Compound & Functional & Remark & Relative energy of the Al interstitial or interstitialcy, referenced to the most stable Al state there [eV] \\
\hline
Al diffusion along the Σ5 (001) twist grain boundary in fcc Cu & r²SCAN & this method missed its lab check; may depend on the cell's width & 0.61 \\